DFT results

Within HSE06 hybrid DFT, oxygen interstitial close to the amorphous SiO₂/amorphous InGaZnO₄ interface (2.9 Å into the amorphous InGaZnO4 from interface 2, bonded to 2 O + 1 Zn at charge +2, bonded to 1 In + 1 Si + 2 Zn at charge -2) (remark: one site in one model; a metastable level; includes a wider rearrangement of the stack; not converged with the cell's size; an unsure charge correction; its depth differs with its charge; this method missed its lab check) is found to have a thermodynamic transition level ε(-1/-2) relative to the valence band maximum of amorphous InGaZnO₄ of 1.48 eV, a trap level (-1/-2) below E_C of a-InGaZnO₄ of 1.14 eV, a thermodynamic transition level ε(-1/-2) relative to the valence band maximum of amorphous SiO₂ of 2.65 eV and a trap level (-1/-2) below E_C of a-SiO₂ of 4.82 eV.